SrPtGe2Si [I4mm]; N12; density of states within about 0.2 eV of the Fermi energy: 0.325 states/eV per atom
Ta-Pd compound Ta5Pd [Cmmm]; HSE06; calculated VBM–CBM gap: 0.0 eV
Sc2TeSe3 [Cm]; r2SCAN; calculated VBM–CBM gap: 0.0 eV
BeTe [Fm-3m]; r2SCAN; mean atomic volume: 19 A^3/atom
AuLi3 [Pm-3m]; SCAN (remark: doubtful); mean Fermi velocity ⟨vF⟩: 8.136 10⁵ m/s
Rb-Sr-Mg compound RbSrMg4 [F-43m]; HSE06 (remark: doubtful); density of states within about 0.2 eV of the Fermi energy: 0.787 states/eV per atom
titanium gallium nitride (Ti3GaN) [P4/mbm]; LDA (remark: doubtful: it includes the strain energy of another functional's geometry); enthalpy of formation: -1.2 eV atom⁻¹
InB4N5 [Imm2]; PBEsol; mean atomic volume: 7 A^3/atom
InGa4As2Sb3 [Imm2], biaxially strained by +2% in the (001) plane; MACE-MPA-0+D3(BJ) (machine-learned potential); min. optical phonon freq. at Γ (imag. as negative): 43.82 1/cm
RbCaAt3 [P6_3/mmc]; HLE17; CBM effective mass: 1.07 m₀
strontium silver telluride (SrAg2Te2) [I4/mmm]; HSE06; calculated VBM–CBM gap: 1.3 eV
potassium yttrium fluoride (KYF4) [P4/mmm]; TASK; calculated VBM–CBM gap: 9.3 eV
Hf2SnS3Te3 [P3m1]; r2SCAN+rVV10; mean atomic volume: 27 A^3/atom
SrZnSbH [P3m1]; MACE-MPA-0 (machine-learned potential); Hill shear modulus: 30.22 GPa; Young's modulus E in the Hill approximation: 74.11 GPa; elastic constant C11: 101.7 GPa; elastic constant C12: 33.96 GPa; elastic constant C13: 22.07 GPa; elastic constant C33: 62.03 GPa
YAsO3 [R3m]; PBEsol; enthalpy of formation: -2.4 eV atom⁻¹
magnesium cadmium zinc telluride (Mg2CdZnTe4) [Cm]; PBEsol (remark: without LO-TO splitting); ω_max(Γ): 264 1/cm